{"formula": "Co", "sg": "P6₃/mmc", "case": "relaxed shear on the (0001) plane in the [1-100] direction at a fixed hydrostatic pressure of −2 GPa, stress and strain measured from equilibrium at that pressure", "xc": "PBEsol", "minimum Co–Co distance at maximum stress among atoms that are neighbors in the unstrained crystal [Å]": 2.38, "length of the longest original Co–Co bond at the stress maximum [Å]": 2.63}